{"formula": "Mg14AlBi", "sg": "P-6m2", "xc": "SCAN", "remark": "doubtful: it includes the strain energy of another functional's geometry", "formation energy per atom [eV atom⁻¹]": -0.02}
{"formula": "GaAlSb2", "sg": "P-4m2", "xc": "DFT-LDA", "mean atomic volume [Å³/atom]": 28.4}
{"formula": "L12 LaPd3", "sg": "Pm-3m", "xc": "LDA (VWN)", "remark": "doubtful", "N(E) within ~0.2 eV of EF [states/eV per atom]": 0.238}
{"formula": "Cd2Zn2Se3Te", "sg": "Cm", "case": "(001) plane strained biaxially by -4.5%, remaining dimensions unchanged", "xc": "HSE06@PBE", "theoretical Eg^dir [eV]": 1.180}
{"formula": "Sn3C5", "sg": "P-43m", "xc": "DFT (PBE)", "mean atomic volume [Å³/atom]": 13.2}
{"formula": "Mo3ReS8", "sg": "P-6m2", "xc": "PBE+D3(BJ)", "lowest optical phonon frequency at Γ (imaginary shown as negative) [cm-1]": 24.02}
{"formula": "cubic antiperovskite Ca3NAs", "xc": "DFT-LDA", "hole effective mass (harmonic mean over directions) [m_e]": 0.183, "shear modulus (VRH average) [GPa]": 58.94, "aggregate Young's modulus Y (VRH) [GPa]": 138.8, "c11 [GPa]": 166.7, "c12 [GPa]": 24.26}
{"formula": "Sr2SnTiO6", "sg": "I4/m", "case": "-1.5% biaxial strain parallel to (100)", "xc": "PET-MAD-S 1.6 (machine-learned potential)", "strain energy [meV/atom]": 6.318, "mean in-plane stress (negative in compression) [GPa]": -5.486}
{"formula": "LaCu3Pt2", "sg": "P6/mmm", "case": "+1.6% uniaxial deformation along [1-100]", "xc": "DFT (r2SCAN)", "lattice parameter along the a axis [angstrom]": 5.299, "unit-cell edge length c [angstrom]": 4.230, "ρ [g/cm^3]": 11.76, "average nearest-neighbor distance [angstrom]": 2.673, "shortest Pt nearest-neighbour distance [angstrom]": 2.601, "longest Pt–neighbour distance in the first coordination sphere [angstrom]": 2.613}
{"formula": "MoAl2", "sg": "I4/mmm", "xc": "rVV10", "theoretical band-gap energy [eV]": 0.00, "expt.": "MoAl2 (phase not stated): band gap = 0 eV (metallic, no gap)"}
{"formula": "CSiO4", "sg": "I4_1md", "case": "-2.4% uniaxial deformation along [110]", "xc": "mBJ", "hole effective mass (harmonic mean over directions) [m_e]": 2.422}
{"formula": "GeIn2S2Te2", "sg": "I-4m2", "xc": "DFT (r2SCAN)", "remark": "doubtful", "N(E) within ~0.2 eV of EF [states/eV per atom]": 0.211}
{"formula": "BaZrGa6", "sg": "P4/mmm", "xc": "DFT (PBEsol)", "N(E) within ~0.2 eV of EF [states/eV per atom]": 0.476}
{"formula": "manganese(II) iodide", "case": "freestanding sheet, constrained to the MgI2 lattice", "xc": "DFT (PBEsol)", "remark": "without LO-TO splitting", "highest Γ-point phonon frequency [cm-1]": 184}
{"formula": "Ti2SiGe", "sg": "C2/m", "case": "-2.4% biaxial strain parallel to (010)", "xc": "WC", "N(E) within ~0.2 eV of EF [states/eV per atom]": 0.487}
{"formula": "lead selenide", "case": "freestanding sheet, uniaxially strained in-plane by -1%, normal to a shortest lattice vector", "xc": "hybrid DFT (HSE06)", "electron affinity (EA) [eV]": 3.04}